First-principles data

When SnCdBi2O6 (No. 146) is calculated with HSE06 with spin-orbit coupling, the single-axis share of the spin texture at the conduction band minimum in HSE06 is 62 %, the HSE06 spin splitting at the conduction band minimum is 328 meV, the bandgap calculated using HSE06 with SOC is 3.84 eV, the valence-band-edge spin splitting calculated with HSE06 is 9 meV, the CBM Rashba splitting coefficient calculated with HSE06 is 1.06 eV Å and the overall proportion of CBM spin polarization along one axis from HSE06 is 61 %. We ran HSE06 with spin-orbit coupling on Zn3PI3 (No. 6) and found that its single-axis share of the spin texture at the conduction band minimum in HSE06 is 50 %, its HSE06 spin splitting at the conduction band minimum is 2 meV, its bandgap calculated using HSE06 with SOC is 2.89 eV, its HSE06 VB-edge uniaxial spin fraction is 100 %, its valence-band-edge spin splitting calculated with HSE06 is 10 meV and its CBM Rashba splitting coefficient calculated with HSE06 is 0.22 eV Å. When CdSb2Po2Br4 (No. 156) is calculated with HSE06 with spin-orbit coupling, the single-axis share of the spin texture at the conduction band minimum in HSE06 is 50 %, the HSE06 spin splitting at the conduction band minimum is 7 meV, the bandgap calculated using HSE06 with SOC is 0.40 eV, the HSE06 VB-edge uniaxial spin fraction is 50 %, the valence-band-edge spin splitting calculated with HSE06 is 136 meV and the CBM Rashba splitting coefficient calculated with HSE06 is 0.48 eV Å. When BiInTeSe2 (P3m1) is calculated with HSE06 with spin-orbit coupling, the single-axis share of the spin texture at the conduction band minimum in HSE06 is 60 %, the HSE06 spin splitting at the conduction band minimum is 43 meV, the bandgap calculated using HSE06 with SOC is 0.28 eV, the HSE06 VB-edge uniaxial spin fraction is 50 %, the valence-band-edge spin splitting calculated with HSE06 is 131 meV and the CBM Rashba splitting coefficient calculated with HSE06 is 0.80 eV Å. We ran HSE06 with spin-orbit coupling on SnAgSeI (No. 156) and found that its single-axis share of the spin texture at the conduction band minimum in HSE06 is 50 %, its HSE06 spin splitting at the conduction band minimum is 168 meV, its bandgap calculated using HSE06 with SOC is 1.36 eV, its valence-band-edge spin splitting calculated with HSE06 is 70 meV, its CBM Rashba splitting coefficient calculated with HSE06 is 1.29 eV Å and its overall proportion of CBM spin polarization along one axis from HSE06 is 50 %. We ran HSE06 with spin-orbit coupling on HfCdBi2O6 (No. 146) and found that its single-axis share of the spin texture at the conduction band minimum in HSE06 is 92 %, its HSE06 spin splitting at the conduction band minimum is 290 meV, its bandgap calculated using HSE06 with SOC is 3.82 eV, its valence-band-edge spin splitting calculated with HSE06 is 25 meV, its CBM Rashba splitting coefficient calculated with HSE06 is 1.13 eV Å and its overall proportion of CBM spin polarization along one axis from HSE06 is 84 %. We ran HSE06 with spin-orbit coupling on Cd3IBr5 (No. 157) and found that its single-axis share of the spin texture at the conduction band minimum in HSE06 is 50 %, its HSE06 spin splitting at the conduction band minimum is 0.000 meV, its bandgap calculated using HSE06 with SOC is 3.56 eV, its valence-band-edge spin splitting calculated with HSE06 is 0.000 meV, its CBM Rashba splitting coefficient calculated with HSE06 is 0.09 eV Å and its Rashba spin-orbit coupling parameter at the top of the valence band in HSE06 is 0.03 eV Å. We ran HSE06 with spin-orbit coupling on MoZnTeO6 (No. 18) and found that its single-axis share of the spin texture at the conduction band minimum in HSE06 is 100 %, its HSE06 spin splitting at the conduction band minimum is 18 meV, its bandgap calculated using HSE06 with SOC is 4.32 eV, its valence-band-edge spin splitting calculated with HSE06 is 8 meV, its CBM Rashba splitting coefficient calculated with HSE06 is 0.28 eV Å and its overall proportion of CBM spin polarization along one axis from HSE06 is 100 %.